Simulation summary

r2SCAN meta-GGA run on WRh (P4/mmm) finished: magnetic moment per atom = 0.00 μB per atom
r²SCAN+rVV10 run on BaTeCl (Cmce) finished: atomic volume = 35.6 Å^3/atom
r²SCAN+rVV10 run on SbS₂ (P1̄) finished: theoretical density = 4.27 g/cm3, cohesive energy of the solid = 3.23 eV per atom
r2SCAN meta-GGA run on LaTaO₄ (lanthanum tantalate) (P2/c) finished: self-trapping energy EST for electrons = 0.48 eV, electron polaron level below the CBM = 1.37 eV, depth of the self-trapped electron level on Ta = 1.37 eV
r2SCAN meta-GGA run on ScZrCu₂As₃ (R3m) finished: heat of formation = -0.86 eV per atom
r2SCAN meta-GGA run on MgAl2O4 spinel (Fd-3m) finished: elongation of the crystal's equilibrium form = 1, degree of flatness of the equilibrium particle shape = 1, mean specific surface energy of the Wulff polyhedron = 1.71 J/m^2, formation energy ΔEf for a 5 nm crystallite = -3.123 eV per atom, sphericity of the equilibrium crystal shape = 0.92 [observed: mean surface energy 1.8 J/m² (spinel, surface enthalpy, derived indirectly, oxide melt solution calorimetry)]
r²SCAN+rVV10 run on LiCuSiS₃ (P2₁) finished: theoretical density = 2.97 g/cm3, energy relative to competing phases = 8 meV/atom, cohesive energy of the solid = 4.17 eV per atom
r²SCAN+U run on MgNiIr₅CdB₂ (Cmmm) finished: atomic volume = 13.1 Å^3/atom
r2SCAN meta-GGA run on Fe₂PdAu (Pmma) finished: highest magnetic moment on any atom = 3.13 μB, net magnetization = 1.30 T, absolute spin polarisation at the Fermi level = 60 %, magnetic energy difference ΔE = E_other − EFM (lowest-energy other order) = 5 meV per magnetic atom
r²SCAN+rVV10 run on Ge2TeSe (P63mc) finished: theoretical density = 5.62 g/cm3, energy relative to competing phases = 14 meV/atom, cohesive energy of the solid = 3.47 eV per atom
r2SCAN meta-GGA run on LiInS₂ (lithium thioindate) (I4₁/amd) finished: ε_elec from r2SCAN = 6.78
r²SCAN0 run on Sr₃Y₈CrF₃₂ (Pm) finished: calculated electronic band gap = 5.42 eV
r2SCAN meta-GGA run on SrPbHfGeO₆ (F4̄3m) finished: self-trapped hole (STH) binding energy = 0.30 eV, ε_STH − ε_VBM = 1.15 eV
r2SCAN meta-GGA run on FeRhSi₂ (P2₁) finished: theoretical density = 7.35 g/cm3, energy relative to competing phases = 34 meV/atom, cohesive energy of the solid = 5.39 eV per atom, DOS at the Fermi level = 0.24 per eV per atom
HSE06 hybrid DFT run on α-bismuth tantalate finished: calculated electronic band gap = 4.44 eV [observed: BiTaO4 (phase not stated): band gap 2.7 eV]
r²SCAN+rVV10 run on Li₂CaS₂ (P3̄m1) finished: theoretical density = 2.14 g/cm3, energy relative to competing phases = 5 meV/atom, cohesive energy of the solid = 4.22 eV per atom
HSE06 hybrid DFT run on RbLiSc₂O₄ (P6₃/mmc) finished: calculated electronic band gap = 5.22 eV
r2SCAN meta-GGA run on MnZrO₄ (P2/c) finished: bulk modulus K = 203 GPa
r2SCAN meta-GGA run on Li2Be7Nb2O11 (P3m1) finished: shear modulus = 141 GPa, Young's modulus E = 341 GPa
r2SCAN meta-GGA run on HfNb₄O₈ (P6₃/mmc) finished: theoretical density = 7.16 g/cm3, energy relative to competing phases = 58 meV/atom, cohesive energy of the solid = 7.03 eV per atom
r2SCAN meta-GGA run on In₃GaN₄ (Pmn2₁) finished: heat of formation = -0.22 eV per atom
r2SCAN meta-GGA run on LiGdAg3Ir3(SO4)8 (C2), (001) surface finished: E_surf = 0.34 J/m^2
DFT (PBEsol) run on PdGaSn (F4̄3m) finished: atomic volume = 19.7 Å^3/atom
HSE06 (on a learned potential's structures, which DFT didn't relax again where its forces were small, with any size correction from that potential's own relaxations, and in HSE06's lattice) run on Ga₃Al₅O₁₂ (C2/m), ion: Cu, by: interstitial, directions: 1 finished: HSE06 diffusion barrier for interstitial copper along the most favourable path = 4.42 eV